Computed values

Ge2Te3 (P-31m) / r2SCAN+D4 / net spin moment: 0.00 μB per atom
MnP-type PtGe (Pnma) / r2SCAN+rVV10 / net spin moment: 0.00 μB per atom
Ru3AuAl4 (Pmmm, #47) / r2SCAN meta-GGA / net spin moment: 0.00 μB per atom
VNi2Ir (P4/mmm, #123) / DFT (PBEsol) / net spin moment: 0.00 μB per atom
D023 MnPd3 / r2SCAN meta-GGA / net spin moment: 0.00 μB per atom
BaIrO5 (P-1, #2) / r2SCAN meta-GGA / net spin moment: 0.00 μB per atom
Ca3Pt2P3 (Cmcm, #63) / r2SCAN meta-GGA / net spin moment: 0.00 μB per atom
NaSr7Rh8Te8O48 (C2, #5) / r2SCAN meta-GGA (remark: the magnetic order is undecided) / net spin moment: 0.12 μB per atom
Sr5Ti5O13 (P-1, #2) / r2SCAN meta-GGA / net spin moment: 0.17 μB per atom
NaMg4P3 (R-3m, #166) / r2SCAN meta-GGA / net spin moment: 0.00 μB per atom
ordered Sc4.5In1.5N (P-3m1, #164) / r2SCAN+rVV10 (remark: the magnetic order is undecided) / net spin moment: 0.18 μB per atom
AlIr2O6 (P42/mnm, #136) / r2SCAN meta-GGA / net spin moment: 0.00 μB per atom
Ce2Zn (C2/c) / r2SCAN meta-GGA / net spin moment: 0.53 μB per atom
MgAl10O16 (R3m, #160) / r2SCAN+rVV10 / net spin moment: 0.00 μB per atom
MgSb4Se7 (C2/m, #12) / r2SCAN+rVV10 / net spin moment: 0.00 μB per atom
Sc2CuAu (P4/mmm) / r2SCAN+rVV10 / net spin moment: 0.00 μB per atom